Calculated properties

formula; system; theory; remark; ΔE_sub [eV]
ZrTiSe2Te2; Br at the Te position (site 4 of 4) in a sheet, 1 in every 12 substituted; AM05; doubtful: it includes the strain energy of another functional's geometry; -1.08